{"compound": "hexagonal Na₃Sb", "space_group": "P6₃/mmc", "system": "(0001) surface, d_slab = 19.1 Å", "method": "LDA", "electron affinity [eV]": 2.6, "experiment": "Na3Sb (hexagonal, P63/mmc): electron affinity 2.5 eV (n-type photocathode)"}
{"compound": "wurtzite AlSb", "system": "(11-20) surface, d_slab = 8.8 Å", "method": "PBE+D3(BJ)", "electron affinity [eV]": 3.7, "experiment": "AlSb (zincblende, F-43m): electron affinity 3.65 eV"}
{"compound": "CsICl2", "space_group": "R-3m", "system": "(11-20) surface, 15.0 Å film", "method": "LDA", "electron affinity [eV]": 3.8}
{"compound": "PtSnS₂Se₂", "space_group": "Pm", "system": "free-standing 2D crystal, 3-layer stack", "method": "vdW-DF-cx", "remark": "doubtful", "electron affinity [eV]": 5.5}
{"compound": "AlAs", "system": "slab model of the (110) surface, approx. thickness 14 Å, P instead of the outermost As", "method": "LDA", "electron affinity [eV]": 4.7}
{"compound": "quartz-type GeO₂", "system": "(0001) surface, d_slab = 7.7 Å", "method": "HSE06", "electron affinity [eV]": 5.3}
{"compound": "ZnMg₂O₃", "space_group": "Immm", "system": "(001) surface, d_slab = 9.1 Å", "method": "PBEsol0", "electron affinity [eV]": 2.2}
{"compound": "MoHfN₂O₂", "space_group": "C2/m", "system": "(110) surface, d_slab = 11.2 Å", "method": "r²SCAN", "electron affinity [eV]": 4.5}
{"compound": "ZnCdSSe", "space_group": "R3m", "system": "(11-20) surface, d_slab = 10.0 Å", "method": "HSE06@PBE", "electron affinity [eV]": 3.8}
{"compound": "V₂YLaO₈", "space_group": "I-4m2", "system": "(100) surface, d_slab = 10.9 Å", "method": "GGA-PBEsol", "electron affinity [eV]": 4.3}
{"compound": "In₄NP₃", "space_group": "R3m", "system": "(11-20) surface, d_slab = 10.2 Å", "method": "PBE0", "electron affinity [eV]": 4.2}
{"compound": "ZnP2O6", "space_group": "C2/c", "system": "(001) surface, 9.5 Å film", "method": "RPBE", "electron affinity [eV]": 4.4}